Computed values

Within transition-state theory on rev-vdW-DF2//r²SCAN+rVV10, the etch step H2O2(g) → H2O (near the surface, with no covalent bond to it) + O (on the site's own Si and its neighbour Si), with the surface's Si-Si parted (the first reaction of H2O2 near the Si-Si back bond of (*Si)(*SiH)2Si(OH)) on Si(110) with a single hydrogen atom chemisorbed on each first-layer silicon atom (1.25 nm² cell) (remark: r2SCAN+rVV10 missed its lab check on barriers; another bond may react more easily) is found to have a log base 10 of the number of barrier crossings per second per open site from the gas at 25 °C and 1 Torr of -1.8, a log base 10 of the number of barrier crossings per second per open site from the gas at 250 °C and 1 Torr of -0.2, a log base 10 of the number of barrier crossings per second per open site from the gas at 600 °C and 1 Torr of 0.8, a base-10 logarithm of the first-order rate constant in s⁻¹ for reaction of the adsorbed reactant at 25 °C of 3.3, a base-10 logarithm of the first-order rate constant in s⁻¹ for reaction of the adsorbed reactant at 250 °C of 7.1 and a base-10 logarithm of the first-order rate constant in s⁻¹ for reaction of the adsorbed reactant at 600 °C of 9.2.

Within transition-state theory on rev-vdW-DF2//r²SCAN+rVV10, the etch step (*O)3Si(OH) + HF(g) → (*O)2SiF(OH) + *OH (HF breaking the Si-O back bond, with a neighbouring group of the surface as the proton's relay) on amorphous SiO$_2$ with a free OH density of 1.4 nm⁻² (at the Si that starts bonded to O at 1.62, O at 1.63, O at 1.65 and O at 1.66 Å, whose 1.63 Å bond breaks, 1.45 nm² cell) (remark: r2SCAN+rVV10 missed its lab check on barriers; one patch of a glass that a learned potential made; one site of one small amorphous model; other bonds change too; the surface is metastable, as it has a lower form) is found to have a log base 10 of the number of barrier crossings per second per open site from the gas at 25 °C and 1 Torr of -15.7, a log base 10 of the number of barrier crossings per second per open site from the gas at 250 °C and 1 Torr of -8.0, a log base 10 of the number of barrier crossings per second per open site from the gas at 600 °C and 1 Torr of -3.9, a base-10 logarithm of the first-order rate constant in s⁻¹ for reaction of the adsorbed reactant at 25 °C of -11.3, a base-10 logarithm of the first-order rate constant in s⁻¹ for reaction of the adsorbed reactant at 250 °C of -1.4 and a base-10 logarithm of the first-order rate constant in s⁻¹ for reaction of the adsorbed reactant at 600 °C of 3.9.

The reaction SiH3CH3(g) + H* → SiH2CH3* + H2(g) (exchange with a surface group; the two bonds swap partners) at a surface Ge atom next to Si on H-covered Si(001)-2×1 (2.36 nm² cell) was studied in transition-state theory on RPBE//r²SCAN+rVV10 (remark: not checked against measurements), where its decadic logarithm of the rate of passage over the barrier (s⁻¹ per empty site) starting from gas at 1 Torr and 400 °C equals -13.3, its decadic logarithm of the rate of passage over the barrier (s⁻¹ per empty site) starting from gas at 1 Torr and 600 °C equals -9.4, its decadic logarithm of the rate of passage over the barrier (s⁻¹ per empty site) starting from gas at 1 Torr and 800 °C equals -6.9 and its decadic logarithm of the rate of passage over the barrier (s⁻¹ per empty site) starting from gas at 1 Torr and 1000 °C equals -5.1.